Computed values

ZrPt$_9$Ga$_2$ (P4/mmm) / r²SCAN / bare conduction-electron plasma energy E$_p$ 3.51 eV / minimum principal-axis bare plasma energy ħω_p,min 3.34 eV / solar absorptance of an opaque sample 42 % / luminous transmittance T$_{lum}$ for a 10 nm thin film 11 % / hyperbolic bandwidth 0.00 eV / average interband ε₂ between 800 and 2500 nm 28
Sr$_2$Rh$_3$Ir (R$\bar{3}$m) / r²SCAN / ε″ (interband, 3 eV) 9.4 / ε″ (interband, 5 eV) 6.2
C$_8$H$_{12}$BClN$_4$Se$_2$Zn (P$\bar{1}$) / r2SCAN+rVV10 / computed lowest direct bandgap 3.67 eV
Pd$_4$Pt$_7$Sb (C2/m) / r²SCAN / ΔH$_f$ -0.1 eV per atom
Ti$_3$CrAl$_2$ (Cmmm) / r²SCAN / lightness (L*) 81 / a* -1 / yellowness (b*) 2 / chroma in the CIE L*a*b* colour space 2
Tl$_2$PuO$_2$Cl$_4$ (C2/m) / r2SCAN+U / Pu-site μ$_{spin}$ magnitude (incl. SOC) 1.50 Bohr magnetons / total spin magnetization with SOC 1.87 μB per formula unit
CaRh$_2$O$_4$ (Pnma) / HSE / computed band gap 2.8 eV
K3NdHo2Te6 (C2/m) / r2SCAN+rVV10 / energy separation ΔE to the next valence band 0.00 eV
LiCaP$_3$O$_9$ (P$\bar{1}$) / r²SCAN / Li-site V$_{zz}$ 0.083 ×10²¹ V/m² / EFG asymmetry parameter η at the Li site 0.97 / magnitude of the Li quadrupole coupling constant 0.080 MHz / highest NQR transition frequency for Li 0.046 MHz / Ca-site V$_{zz}$ 3.24 ×10²¹ V/m² / EFG asymmetry parameter η at the Ca site 0.37
Ac$_2$SnCl$_2$ (P$\bar{3}$m1) / r2SCAN+rVV10 shifted to the HSE06 gap / refractive index n (λ → ∞) 3.09 / electronic dielectric constant 9.52 / real refractive index (589 nm) 2.79 / birefringence in the long-wavelength limit 0.374 / Δn at 589 nm 1.094 / lowest photon energy with direct absorption coefficient α$_{dir}$ ≥ 1 μm⁻¹ 1.14 eV
Sc$_2$OsTl (P4/mmm) / r²SCAN / wavelength of the reflectance dip 440 nm / R$_{min}$ at the reflectivity dip 49 %
Re$_2$SCl$_{12}$ (P2$_1$/m) / r2SCAN+rVV10 / computed lowest direct bandgap 1.52 eV / computed SOC-corrected band gap 1.35 eV
C$_5$H$_8$S$_2$ (P2$_1$/c) / r2SCAN+rVV10 / stiffness coefficient c$_{11}$ 21.9 GPa / stiffness coefficient c$_{12}$ 7.7 GPa / stiffness coefficient c$_{13}$ 9.3 GPa / stiffness coefficient c$_{22}$ 22.9 GPa / stiffness coefficient c$_{23}$ 5.3 GPa / stiffness coefficient c$_{33}$ 29.0 GPa
Sc$_6$CSe$_3$ (P2$_1$/c) / r²SCAN / average Bader charge of Sc 1.33 e / average Bader charge of C -2.85 e / average Bader charge of Se -1.71 e
Ba$_6$Au$_5$ (Immm) / r²SCAN / electronic density of states at the Fermi level N(E$_F$) 0.84 per eV per atom
Hf$_2$MoAl$_3$ (R$\bar{3}$m) / r²SCAN / ε′(633 nm) -0.26 / imaginary part of the dielectric constant at a wavelength of 633 nm 19
C$_8$H$_{12}$BrNO$_3$ (P1) / r2SCAN+rVV10 / conduction-band density-of-states effective mass 6.9 m_0 / effective density of states for electrons at T = 300 K 4.6e+20 cm⁻³ / CB1–CB2 separation 0.25 eV / valence band DOS mass 16 m_0 / effective valence band density of states (300 K) 1.6e+21 cm⁻³ / energy separation ΔE to the next valence band 0.31 eV
RaGdCl$_5$ (C2/c) / HSE / computed lowest direct bandgap 5.27 eV / computed SOC-corrected band gap 5.09 eV
HgIn$_2$S$_4$ thiospinel / r²SCAN / elastic shear modulus 22.9 GPa / Young's modulus 62.1 GPa / Poisson ratio 0.36 / crystal density 5.66 g/cc / bulk modulus −V(∂P/∂V) 72.3 GPa / universal anisotropy index A^U 2.1 [experiment: density = 5.815 g/cm³ (spinel, X-ray density)]
BaSr$_2$Np$_3$N$_8$ (R3m) / r²SCAN / average Bader charge of Ba 1.45 e / average Bader charge of Sr 1.52 e / average Bader charge of Np 2.32 e / average Bader charge of N -1.43 e
IrO₆Sr₂Zr (Fm-3m) / r²SCAN / σ$_{abs}$/V for a small spherical nanoparticle in water at λ = 400–700 nm 0.79 μm²/μm³ / σ$_{abs}$/V for a small spherical nanoparticle in water at λ = 700–1350 nm 2.2 μm²/μm³
EuCmZrVO6 (Cm) / r2SCAN+U / computed SOC-corrected band gap 0.00 eV
C12H24Ca2CoN6O24 (P-1) / r2SCAN+U+rVV10 / Θ$_{CW}$ -0.10 K
ZrFePt2 (I4/mmm) / r²SCAN / electronic density of states at the Fermi level N(E$_F$) 0.46 per eV per atom